formula & case & theory & remark & vacuum-aligned lowest unoccupied level of the product slab, free of gaseous products [eV] \\
\hline
Si(110), with one H on each top Si atom & etch step (*Si)(*SiH)SiI2 → the surface without it + SiI2(g) (SiI2 leaving; once the site has reacted with 1 HI), 1.25 nm² cell & r²SCAN+rVV10 & its k-points omit Γ, so the gap may be too wide & -3.47 \\